Task: estimate the DFT (PBEsol) result for the solute W on the (111) surface of Cu in Fm-3m (unreconstructed, with the A step (close-packed, with a square microfacet), on the vicinal (557) surface with terraces 12.4 Å wide, one W per 7.6 Å of step, with W attached to the step as an adatom).
Answer: height relative to the unrelaxed step edge -0.14 Å, lateral offset from the unrelaxed step edge toward the lower terrace 2.10 Å and shortest tungsten-copper distance 2.44 Å